{"compound": "TaCs3F8", "space_group": "No. 186", "method": "DFT-r2SCAN", "hole effective mass along [001] [m_e]": 4.7}
{"compound": "Co2MgSrGe2", "space_group": "No. 164", "method": "DFT-r2SCAN", "net magnetic moment μ [μB/atom]": 0.00}
{"compound": "AlMo", "space_group": "No. 129", "method": "DFT-r2SCAN", "DOS at the Fermi level [per eV per atom]": 0.43}
{"compound": "CdLa2BaO5", "space_group": "No. 140", "method": "r2SCAN shifted to the HSE06 gap", "static index of refraction (electronic only)": 2.05, "ε∞": 4.22, "589 nm refractive index": 2.10, "Δn(λ → ∞)": 0.006, "589 nm birefringence": 0.007, "Abbe value": 32}
{"compound": "PdRhMo2", "space_group": "No. 123", "method": "DFT-r2SCAN", "formation energy [eV/atom]": -0.07}
{"compound": "CoLi2P2O7", "space_group": "No. 15", "method": "r2SCAN+U", "formation energy [eV/atom]": -2.38}
{"compound": "SnIr4La2Si3", "space_group": "No. 115", "method": "DFT-r2SCAN", "Vzz(La) [×10²¹ V/m²]": 9.16, "lanthanum electric field gradient (EFG) asymmetry parameter": 0.03, "absolute value of eQV_zz/h at the lanthanum nucleus [MHz]": 45.6, "position of the highest-frequency peak in the lanthanum NQR spectrum [MHz]": 9.78, "Vzz(Sn) [×10²¹ V/m²]": -12.7, "tin electric field gradient (EFG) asymmetry parameter": 0.00}
{"compound": "Sc6InAs2Se3", "space_group": "C2/m", "method": "DFT-r2SCAN", "absolute value of eQV_zz/h at the arsenic nucleus [MHz]": 5.68, "position of the highest-frequency peak in the arsenic NQR spectrum [MHz]": 3.18}
{"compound": "Sc6Ge2PSe3", "space_group": "C2/m", "method": "DFT-r2SCAN", "3p orbital population per P atom (occupied states)": 4.1, "barycentre of the filled part of the P 3p band referenced to the Fermi energy [eV]": -3.36, "4p orbital population per Se atom (occupied states)": 4.8, "barycentre of the filled part of the Se 4p band referenced to the Fermi energy [eV]": -4.51}
{"compound": "Zr2Y2O7", "space_group": "No. 12", "method": "r2SCAN + spin-orbit coupling", "r2SCAN gap with SOC [eV]": 4.96}
{"compound": "NiHf3P2", "space_group": "No. 62", "method": "DFT-r2SCAN", "5d orbital population per Hf atom (occupied states)": 3.2, "barycentre of the filled part of the Hf 5d band referenced to the Fermi energy [eV]": -2.74, "3d orbital population per Ni atom (occupied states)": 8.8, "barycentre of the filled part of the Ni 3d band referenced to the Fermi energy [eV]": -2.86, "3p orbital population per P atom (occupied states)": 3.7, "barycentre of the filled part of the P 3p band referenced to the Fermi energy [eV]": -4.82}
{"compound": "Sb2S3", "space_group": "No. 12", "method": "r2SCAN + spin-orbit coupling", "r2SCAN gap with SOC [eV]": 1.33, "experiment": "Sb2S3 (orthorhombic): band gap 1.7 eV (0 K, approximate)"}
{"compound": "BaBi2O4", "space_group": "C2/m", "method": "DFT-HSE06", "theoretical lowest direct bandgap [eV]": 3.74, "theoretical band gap with SOC [eV]": 3.57, "theoretical direct gap Eg,dir with spin-orbit coupling included [eV]": 3.60}
{"compound": "Bi2CaTeO8", "space_group": "No. 65", "method": "DFT-r2SCAN", "density of states at the Fermi level with spin-orbit coupling [per eV per atom]": 0.13}
{"compound": "ErSO5H", "space_group": "No. 14", "method": "DFT-r2SCAN", "2p orbital population per O atom (occupied states)": 4.9, "centre of gravity of the occupied O 2p states with respect to the top of the valence band [eV]": -2.77}
{"compound": "Co5Pt4", "space_group": "I4/mmm", "method": "DFT-r2SCAN", "Re εr at 633 nm wavelength": -15, "imaginary relative permittivity (2nk) at 633 nm": 27}
{"compound": "Fr3OsO4", "space_group": "I4/mmm", "method": "DFT-r2SCAN", "electron DOS effective mass [m_e]": 5.0, "NC (300 K) [per cm³]": 2.8e+20, "separation between the lowest conduction band and the next one of the same spin [eV]": 0.04, "energy offset to the CBM of the other spin channel [eV]": 0.20, "effective hole mass [m_e]": 9.0, "hole DOS effective mass [m_e]": 4.2}
{"compound": "NiCo2", "space_group": "No. 141", "method": "DFT-r2SCAN", "avg. Bader charge (Co) [e]": 0.09, "avg. Bader charge (Ni) [e]": -0.19}
{"compound": "Fe2O4B", "space_group": "No. 26", "method": "r2SCAN+U", "formation energy [eV/atom]": -2.00}
{"compound": "PaBa3Li2O6", "space_group": "No. 164", "method": "DFT-r2SCAN", "interband imaginary permittivity ε″ at 0.5 eV": 0.01, "interband imaginary permittivity ε″ at 0.75 eV": 0.54, "interband imaginary permittivity ε″ at 1 eV": 0.59, "interband imaginary permittivity ε″ at 1.25 eV": 0.31, "interband imaginary permittivity ε″ at 1.5 eV": 0.15, "interband imaginary permittivity ε″ at 2 eV": 0.13}
{"compound": "NpCuLiS3", "space_group": "No. 63", "method": "DFT-r2SCAN", "theoretical bandgap energy [eV]": 1.02}
{"compound": "AgRh3Zr8", "space_group": "No. 123", "method": "DFT-r2SCAN", "reflectance at 450 nm [%]": 56, "reflectance at 550 nm [%]": 59, "reflectance at 633 nm [%]": 58, "reflectance at 650 nm [%]": 58}
{"compound": "RuMoNb", "space_group": "No. 129", "method": "DFT-r2SCAN", "ρλ along the worst axis [×10⁻¹⁶ Ω m²]": 14.5}
{"compound": "CuNiMo", "space_group": "No. 187", "method": "DFT-r2SCAN", "remark": "metallic, and in good metals electrons carry most of the heat", "Pugh's ductility index (B/G)": 2.27, "longitudinal sound velocity [km s⁻¹]": 6.17, "transverse acoustic velocity [km s⁻¹]": 3.25, "average sound velocity [km s⁻¹]": 3.64, "characteristic Debye temperature Θ [K]": 469, "κ_min [W/(m K)]": 1.3}
{"compound": "Sn2KCs2Br7", "space_group": "No. 139", "method": "r2SCAN+rVV10", "Vzz(Cs) [×10²¹ V/m²]": -3.01, "cesium electric field gradient (EFG) asymmetry parameter": 0.00, "absolute value of eQV_zz/h at the cesium nucleus [MHz]": 0.250, "position of the highest-frequency peak in the cesium NQR spectrum [MHz]": 0.053, "Vzz(K) [×10²¹ V/m²]": 0.195, "potassium electric field gradient (EFG) asymmetry parameter": 0.00}
{"compound": "La3Cu2AgIn3", "space_group": "P-62m", "method": "DFT-r2SCAN", "first-neighbor distance r(Ag–In) [Å]": 2.89, "first-neighbor distance r(Cu–In) [Å]": 2.91, "first-neighbor distance r(La–Cu) [Å]": 3.15}
{"compound": "Ga3Co2Hf", "space_group": "No. 191", "method": "DFT-r2SCAN", "volume-normalized absorption cross section of a small nanosphere in water (400–700 nm) [μm²/μm³]": 14, "volume-normalized absorption cross section of a small nanosphere in water (700–1350 nm) [μm²/μm³]": 5.0}
{"compound": "BaAsSe3", "space_group": "No. 14", "method": "r2SCAN+rVV10", "second-order elastic constant C11 [GPa]": 38.1, "second-order elastic constant C12 [GPa]": 22.1, "second-order elastic constant C13 [GPa]": 23.0, "second-order elastic constant C22 [GPa]": 33.1, "second-order elastic constant C23 [GPa]": 23.2, "second-order elastic constant C33 [GPa]": 43.0}
{"compound": "Y3Rh2Ga9", "space_group": "Immm", "method": "DFT-r2SCAN", "atomic volume [Å³ per atom]": 17.6}
{"compound": "C16H18N4O2", "space_group": "No. 2", "method": "r2SCAN+rVV10", "average QTAIM atomic volume of C [Å³]": 8.7, "average QTAIM atomic volume of H [Å³]": 5.8, "average QTAIM atomic volume of O [Å³]": 18.6, "average QTAIM atomic volume of N [Å³]": 13.8}
{"compound": "GaIn3Sb4", "space_group": "No. 215", "method": "r2SCAN+rVV10", "antimony electric field gradient (EFG) asymmetry parameter": 0.00, "absolute value of eQV_zz/h at the antimony nucleus [MHz]": 48.6, "position of the highest-frequency peak in the antimony NQR spectrum [MHz]": 14.6}
{"compound": "FeS2C2N2", "space_group": "No. 12", "method": "r2SCAN+rVV10", "slope of Eg versus pressure [meV/GPa]": -31.4, "theoretical hydrostatic deformation potential of the gap (dE_g/dlnV) [eV]": 0.68, "theoretical volume deformation potential of the minimum direct band gap [eV]": 0.36, "logarithmic volume derivative of the magnetic moment": 0.05, "bulk modulus [GPa]": 21.7}